Calculated properties

r2SCAN+rVV10 predicts that Sc2Te3 in C2/c (no spin) has an energy of formation of -1.40 eV/atom.
r2SCAN predicts that Ti3InN5 in P63/mmc has an energy of formation of -0.96 eV/atom.
r2SCAN+rVV10 predicts that Sb2O3 in C2/m (no spin) has an energy of formation of -1.36 eV/atom. In the lab, Sb2O3 (phase not stated) shows a formation enthalpy of -163 kcal/mol (calorimetry).
r2SCAN+rVV10 predicts that PdZrF8 in P-1 has an energy of formation of -2.71 eV/atom.
r2SCAN predicts that ZrCoPd2 in Pm has an energy of formation of -0.55 eV/atom.
r2SCAN+U predicts that PtNi2CuO5 in P-1 has an energy of formation of -0.89 eV/atom.
r2SCAN gives TaY2O5 in Immm an energy of formation of -3.40 eV/atom.
r2SCAN gives Y12Fe5Pb in Immm an energy of formation of -0.05 eV/atom.
r2SCAN+rVV10 gives In2PdSiSe6 in I41/amd an energy of formation of -0.43 eV/atom.
r2SCAN predicts that Nb2VMn6 in Cm has an energy of formation of 0.03 eV/atom.
r2SCAN+rVV10 predicts that Ge2TaSe4 in P3m1 has an energy of formation of -0.52 eV/atom.
r2SCAN gives Ta2Ti3N4 in C2 an energy of formation of -1.59 eV/atom.